Computed values

1. Pd2Au2Bi, film, in (100) orientation,, about 14 Å thick, orientation given in the ordered crystal's axes, with copper in place of the outermost gold: WC work function 4.49 eV
2. Pt2Au [P-3m1], (0001) surface, 13.9 Å film: rVV10+SOC work function 5.99 eV
3. dititanium trioxide (Ti2O3), film, in (11-20) orientation,, t ≈ 8 Å, outermost O atoms replaced with Se: HSEsol work function 4.73 eV
4. ScVAu4(101) [P4/mmm], thickness t = 12.8 Å: hybrid DFT (HSE06) work function 4.57 eV
5. Sc4IrNi2(0001) [R-3m], thickness t = 14.4 Å: DFT-PBEsol work function 2.64 eV
6. Sr2NiCu [P63/mmc], (10-10) surface, 3.6 Å film: HSEsol work function 3.24 eV
7. MoCoGe4(110) [Pmc2_1], thickness t = 9.5 Å: DFT (LDA) work function 4.77 eV
8. La2AuGe(110) [Fm-3m], thickness t = 5.3 Å: DFT-PBEsol work function 2.80 eV
9. Ti2Pt3Zn2 [R-3m], (0001) surface, 19.9 Å film: DFT-PBEsol work function 4.50 eV
10. BaPdAg2Ga4 [R-3m], (10-10) surface, 3.8 Å film: DFT-PBEsol work function 3.87 eV
11. BaLaPd2P2(11-20) [P-3m1], thickness t = 10.5 Å: DFT-PBEsol work function 3.50 eV
12. Ru3Co2 [P-3m1], (10-10) surface, 9.1 Å film: DFT-PBEsol work function 4.89 eV
13. Y2PTe(11-20) [P6_3/mmc], thickness t = 4.1 Å: hybrid DFT (HSE06) work function 3.44 eV
14. Ba2PtPdGa6(11-20) [R-3m], thickness t = 6.5 Å: DFT (r2SCAN) work function 3.64 eV
15. scandium monogermanide (ScGe) [Pnma], (001) surface plane, thickness t = 8.1 Å: WC work function 3.37 eV
16. RhSn4 [Ccce], (110) surface, 5.5 Å film: MS-PBEl work function 4.33 eV
17. AgCuO2(001) [P2_1/c], thickness t = 12.0 Å: DFT-PBEsol work function 5.50 eV
18. Sc2BiS(11-20) [R-3m], thickness t = 3.8 Å: r2SCAN+SOC work function 3.61 eV
19. diiron trioxide (Fe2O3), film, in (100) orientation,, t ≈ 10 Å, outermost Fe atoms replaced with Co: DFT-PBEsol work function 4.98 eV
20. LaRh2Si2N(100) [I4/mmm], thickness t = 4.0 Å: hybrid DFT (HSE06) work function 4.18 eV
21. AgFeO2 [C2/c], (001) surface, 9.9 Å film: DFT-PBEsol work function 4.37 eV
22. NbNiAs(001) [Pnma], thickness t = 7.2 Å: BLYP work function 3.40 eV
23. MoSi2-type Au2Al [I4/mmm], (100) surface, 6.7 Å film: HISS work function 4.33 eV
24. ScTi3In3 [P63/m], (0001) surface, 9.4 Å film: hybrid DFT (HSE06) work function 4.14 eV
25. YScAgZn [F-43m], (110) surface, 4.9 Å film: DFT-PBEsol work function 3.43 eV
26. BaPd2Al5 [Immm], (100) surface, 10.4 Å film: HSEsol work function 3.89 eV
27. neptunium dihydride (NpH2) [Fm-3m], (111) surface plane, thickness t = 11.8 Å: rVV10 (remark: not the ground state) work function 3.42 eV
28. Rh5Pt(110) [P4/mmm], thickness t = 7.6 Å: DFT-PBEsol work function 5.33 eV
29. Mg6Y2Zr [P6/mmm], (10-10) surface, 7.7 Å film: WC work function 3.09 eV
30. LaPd5Ag2(100) [I4/mmm], thickness t = 8.3 Å: AM05 work function 3.92 eV
31. TaW6, film, in (10-10) orientation,, ~10 Å slab cut parallel to {541} of the cubic parent structure, with Mo occupying the outermost W sites: DFT-PBEsol work function 4.49 eV
32. Mg4ZnGa, (110) film, about 12 Å thick, with In for the outermost Ga: HSE12 work function 3.89 eV